Within r2SCAN+rVV10, a top Sc atom (originally bonded to 6 F) carrying 1 acac (the surface has 1 F fewer) on ScF3(100) surface at a six-coordinate site (1.62 nm² cell) is found to have a Bader net atomic charge (NAC) of Sc of 2.26 e, a summed ligand Bader charge of -0.61 e, a displacement of the Sc atom away from the surface of -0.16 Å, a length of the shortest bond between Sc and a surface atom of 2.00 Å and a number of remaining Sc–surface bonds of 5.